DFT results

ωB97X-D3(BJ) predicts that gaseous MoCp(CO)2(NO) (name: dicarbonyl(cyclopentadienyl)(nitrosyl)molybdenum) has a ∠(Cp_cent–Mo–N) of 131 deg.
r2SCAN gives an O atom (bonded to 2 Ga and 1 Zn; 3.62 Å from the defect) at an O vacancy holding two H (charge +2; as one H on metal and a hydroxyl; the missing O was bonded to 2 Ga and 1 Zn; nearest metals Ga at 1.9 Å, Ga at 2.0 Å, Zn at 2.9 Å, Ga at 3.3 Å and Ga at 3.3 Å) in amorphous In-Ga-Zn oxide (In:Ga:Zn = 1:3:2) (remark: such values missed their lab check; a learned potential made the glass) a nuclear quadrupole coupling constant C_Q of ¹⁷O of 5.91 MHz and a η (EFG) of 0.38.
HSE06 gives fluorine on the oxygen site in monoclinic ZrO2 (charge 0, spin 1/2, on the O site with 3 Zr at a mean 2.09 Å, about C1 symmetry, nucleus: Zr with 7 O at 2.06 to 2.29 Å, 5.73 Å from the atom with the most spin) a net spin within the atom's Voronoi cell of 0.008 electrons, a s contribution to the site's PAW-sphere spin magnetisation of 0.002 electrons and a d-orbital spin population in the atom's PAW sphere of 0.006 electrons.
PBEsol (partly with r²SCAN force constants) + T-matrix and Boltzmann transport predicts that copper on the aluminum site in zinc-blende AlAs (defect charge -2, concentration 1e20 cm⁻³, carrier-phonon scattering not included) (remark: the same calculation in r2SCAN missed its lab check on dopants that give free carriers; the defect's scattering is probably a little low) has a 300 K lattice thermal conductivity with phonon MFPs boundary-limited to 20 nm of 6.14 W/m-K, a 300 K lattice thermal conductivity with phonon MFPs boundary-limited to 100 nm of 12.7 W/m-K and a 300 K lattice thermal conductivity with phonon MFPs boundary-limited to 1000 nm of 24.0 W/m-K.
DD-r²SCAN predicts that nitrogen on the oxygen site in alpha-quartz SiO2 (ground-state structure at each charge state q) (remark: not checked against measurements) has a transition level ε(0/−) measured from the VBM of 5.64 eV, a linear pressure coefficient of ε(0/-1) − E_VBM of 9 meV/GPa and a ∂(E_CBM − ε(0/-1))/∂P of 120 meV/GPa.
r2SCAN predicts that Mg on Ga's site next to a vacancy of O in β-Ga2O3 (space group C2/m) (charge -1, on the O site with 3 Ga at 1.84 to 1.94 Å and the Ga site with 6 O at 1.94 to 2.07 Å, atom: Ga with 3 O at 1.88 to 1.94 Å and 1 Ga at 2.50 Å, 1.6 Å from the defect) (remark: the vacancy's electrons may be shared out unevenly) has a Ga Bader charge q (ground state) of 1.29 e and a change in Ga Bader charge relative to the perfect crystal of -0.62 e.
r²SCAN-D4//ωB97X-D3(BJ) gives the gas-phase oxidative addition MoHCp(CO)2 + NH3 → MoH2(NH2)Cp(CO)2 (remark: the same calculation in ωB97M-V missed its lab check on transition metals' reaction enthalpies; a species has a lower, rearranged form) a ΔrH(298 K) of -23.6 kJ mol⁻¹.
LAK on r²SCAN geometries gives a Ga atom (bonded to 4 O; 3.97 Å from the defect) at an O vacancy (charge 0; the missing O was bonded to 1 Ga and 3 Zn; nearest metals Ga at 1.6 Å, Zn at 1.7 Å, Zn at 2.5 Å, Zn at 2.6 Å and Zn at 3.7 Å) in low-density a-InGaZnO4 (ρ = 5.24 g/cm³) (remark: such values missed their lab check; a learned potential made the glass) a ⁷¹Ga quadrupole coupling constant (C_Q) of -12.2 MHz.
rev-vdW-DF2 gives Ge substituting for one Ru atom at a depth of 0.3 Å in Ru(10-11) (remark: this method missed its lab check on pure metals) a substitution energy of Ge for Ru relative to bulk Ge and bulk Ru of -1.40 eV and a segregation energy ΔE_seg referenced to a like site 4.4 Å beneath the surface (negative values favour this site) of -1.68 eV.
HSE06 on r²SCAN geometries predicts that an In atom (neighbours O at 2.07, 2.12, 2.16, 2.27 and 2.30 Å; H at 2.06 Å; nearest metal Zn at 3.00 Å; 2.06 Å from the defect) at interstitial H (charge 0; as H on metal; nearest metals Zn at 1.7 Å, In at 2.1 Å, In at 2.5 Å, Zn at 2.9 Å and Zn at 3.0 Å) in amorphous In-Zn-O with In:Zn = 1:2 (remark: a learned potential made the glass; the structure isn't a minimum in HSE06; this form is never the stable one in HSE06) has an atomic s spin population ρs in the PAW sphere of -0.007 electrons, a p-projected spin density integrated over the atomic PAW sphere of -0.001 electrons and a d-orbital spin population in the atom's PAW sphere of 0.012 electrons.
ωB97M-V//r²SCAN+rVV10 gives the reaction C4H7O2* + H* → C3H8 + CO2* at a full inhibitor layer of butanoic acid (bound by nPrCOOH + NH2* → C4H7O2* + NH3; 4.3 per nm²) on amorphous Si3N4, surface groups: 4.3 NH2/nm² + 4.3 NH/nm² (1.16 nm² supercell) (remark: r2SCAN+rVV10 missed its lab check on layers' densities and losses; its edge-sharing tetrahedra may be unusually reactive; one patch of a glass that a learned potential made; the slab has a lower form) an activation energy (E_act) of 4.01 eV, a reaction energy with products adsorbed of 0.40 eV, a reaction energy to the separated products of 0.76 eV and an energy required to desorb the gaseous product of 0.35 eV.
r²SCAN+rVV10 gives layered hexagonal (held flat) AlN with Ca on 25% of the cation sites and Ta on 12.5% of the cation sites (stress-free, one quasi-random Al30Ca12Ta6N48 cell) (remark: not checked against measurements) an a lattice parameter of 3.540 Å and a lattice constant c of 4.338 Å.
HSE06 on r²SCAN geometries gives a Zn atom (bonded to 4 O at 1.93 to 2.05 Å) (the lower in coupling of 2 such) in amorphous In-Ga-Zn oxide (In:Ga:Zn = 1:1:2) (defect-free, quenched sample 5) (remark: such values missed their lab check; a learned potential made the glass) a ⁶⁷Zn NMR quadrupolar coupling parameter C_Q of -14.9 MHz.
PBEsol gives migration of the Al self-interstitial along the Σ5 (210)[001] STGB in CsCl-type RuAl (remark: not checked against measurements; the defect's lowest form includes an antisite, and might come apart; a path might leave an antisite behind) an excess migration barrier over bulk for the easiest direction of 1.00 eV and a migration barrier in the easiest direction minus the bulk's, plus the segregation energy of -2.79 eV.
LAK on r²SCAN geometries gives a Zn atom (neighbours O at 1.88, 1.92 and 2.03 Å; H at 1.72 Å; nearest metal Zn at 2.69 Å; 1.72 Å from the defect) at an O vacancy holding two H (charge +1; as two H on metals; the missing O was bonded to 4 Zn; nearest metals Zn at 1.8 Å, Zn at 2.1 Å, Zn at 2.5 Å, Zn at 2.8 Å and Ga at 3.4 Å) in amorphous InGaZnO_x (In/Ga/Zn molar ratio 1/3/6) (remark: a learned potential made the glass; the structure isn't a minimum in HSE06; the isotropic part lacks core polarization; this form is never the stable one in HSE06) an isotropic part of the ⁶⁷Zn hyperfine interaction of -21.3 MHz, a smallest-magnitude principal value of the ⁶⁷Zn hyperfine tensor of -12.4 MHz, a principal value of A(⁶⁷Zn) with the second-largest magnitude of -22.7 MHz and a ⁶⁷Zn HFC tensor principal value of greatest magnitude of -28.7 MHz.
r²SCAN+rVV10 gives single Ga atom on freestanding 1H-WSe2 monolayer with an Se divacancy formed by removing the top and bottom Se atoms of one column (relaxed adsorbed position, 79 atoms per periodic cell of the sheet) a highest occupied eigenvalue aligned to the electrostatic vacuum potential on the atom's side of -4.71 eV and an E_LUMO − E_vac (atom side) of -4.30 eV.
one-shot HSE06 on r²SCAN+rVV10 orbitals and geometries gives a free-standing (110) film of 10 cation layers cut from zinc blende (F-43m) GaN (indices based on a 4.5 × 4.5 × 4.5 Å unit cell, bare surfaces) (remark: not checked against measurements; the k-mesh can miss a band edge) an average bulk-based EA of the two surfaces of 3.71 eV.
r²SCAN+rVV10 predicts that Mo 6-mer on clean Si(100) reconstructed p(2×2) with buckled dimers (unreacted on the surface) (remark: this method missed its lab check; an atom lies within the surface; may include a change of the surface itself; rests on an intact structure that is metastable against reacting with the surface; the flat form isn't level) has an energy of the heaped or upright form less the flat-lying form of -0.07 eV.
r2SCAN predicts that nitrogen interstitial migration in W (space group Im-3m, #229) (at the top of the highest barrier on the 3D diffusion pathway, 4 W neighboring N) has a q_Bader(N) of -1.49 e and a volume of the N atom's Bader basin of 8.3 Å^3.
ωB97M-V/SMD//B3LYP-D4 gives the first intermediate in the aqueous cleavage of the Ge-Ge bond of GeH2(GeH3)-GeH3 (a cluster model of germanium) by NH3 (3 further explicit waters, etchant at 1 mol/L, direct path with no adduct; at this point: with the bond broken and a new group on the center) a charge of the central Ge in Knizia's intrinsic atomic orbital scheme of 0.61 e, a q_IAO(leaving Ge) of -0.41 e and a Ge-N WBO (newly formed bond) of 0.68.
rev-vdW-DF2 gives atomic H adlayer on Al-terminated Al3Ti(110) (surface cell area 1.4 nm²) (remark: not checked against measurements) a ΔEf per adsorbate at 0.7 nm^-2 vs. H2(g), mean of -0.15 eV, a ΔEf per adsorbate at 4.3 nm^-2 vs. H2(g), mean of -0.12 eV, a ΔEf per adsorbate at 6.4 nm^-2 vs. H2(g), mean of -0.12 eV, a ΔEf per adsorbate at 8.6 nm^-2 vs. H2(g), mean of -0.12 eV, a ΔEf per adsorbate at 10.7 nm^-2 vs. H2(g), mean of -0.11 eV and a ΔEf per adsorbate at 12.9 nm^-2 vs. H2(g), mean of -0.11 eV.
rev-vdW-DF2 predicts that the reaction AlH(hfac)* → Al(hfac)* + H* on Ir(111) (hfac: hexafluoroacetylacetonate) (remark: this method missed its lab check; a bond is so stretched that an adsorbate may be little more than its pieces; the barrier may be far too high, as the path may not begin at the reactant's lowest pose) has a transition-state energy relative to the adsorbed reactant of 0.45 eV.
LAK with a full core hole on r²SCAN geometries gives an O atom (neighbours In at 2.09 Å (which has 5 O), In at 2.11 Å (6 O), In at 2.14 Å (6 O)) in amorphous InGaZnO_x (In/Ga/Zn molar ratio 3/1/1) (undefected host, quenched structure no. 4, broadening width 1 eV, energies corrected to reproduce the experimental peak in ZnO) (remark: such values missed their lab check; a learned potential made the glass) an O K-edge onset energy (σ = 0.25 Mb) of 531.20 eV, an O K-edge XAS centroid (528–548 eV) of 537.73 eV, an E_peak (O K-edge XAS, peak 1 of 2) of 532.9 eV and a position of the 2nd of 2 oxygen K-edge absorption peaks of 537.7 eV.
LDA gives a (100) superlattice of rutile TiO2 and SnO2 (1 and 1 cation planes in turn, stress-free, space group Cmm2, the ideal rutile cell's axes) (remark: the same calculation in PBEsol on the r2SCAN+rVV10 structure missed its lab check) an optical dielectric constant along the a axis of 5.32, an ion-clamped dielectric constant along b of 5.32 and a c-axis electronic dielectric constant of 6.32.